First-principles data

When CoPdNi4 [F-43m] is calculated with DFT-PBEsol (remark: doubtful), the net moment is 0.8 μB/atom.

When Zn2Be2TeS3 [Cm] is calculated with DFT (r2SCAN), the static permittivity is 9.

When AlInTaHf [P4mm] is calculated with HSEsol, the volume is 18 Å³/atom.

We ran hybrid DFT (HSE06) on ScInO3 [Imma] and found that its volume is 12 Å³/atom.

We ran DFT-PBEsol on AlCuPdRh [F-43m] (+3% biaxial strain in the (111) plane) (remark: without LO-TO splitting) and found that its top optical phonon is 314 cm-1.

When YHfAl6 [P-6m2] is calculated with DFT (r2SCAN), the calculated band gap is 0.0 eV.

We ran WC on Hg3Mn5S8 [P3m1] (remark: not the ground state; doubtful: it includes the strain energy of another functional's geometry) and found that its energy of formation is -0.4 eV/atom.

When CuBC4N4 [P-43m] (-1.2% biaxial strain in the (111) plane) is calculated with DFT (LDA), the energy relative to the unstrained cell is 0.738 meV/atom and the mean in-plane stress, positive in tension is -0.448 GPa.